Calculated properties

Calculations on ordered GaAs0.25Sb0.75 (Cm, #8) with GGA-PBEsol yield a theoretical E_LUMO − E_HOMO of 0.040 eV.